First-principles data

r2SCAN gives the strontium copper germanide SrCu9Ge4 in I4/mcm, #140 a width of the hyperbolic range of photon energy of 0.00 eV, a chroma C* of 9, a lightness L* of 84, a redness a* of -3, a yellowness b* of 8 and a least plasma energy over polarisations of 3.20 eV.
r2SCAN predicts that Heusler Rh2MnSn in Fm-3m, #225 has a width of the hyperbolic range of photon energy of 0.00 eV, a chroma C* of 6, a lightness L* of 72, a redness a* of -2, a yellowness b* of 5 and a least plasma energy over polarisations of 4.85 eV.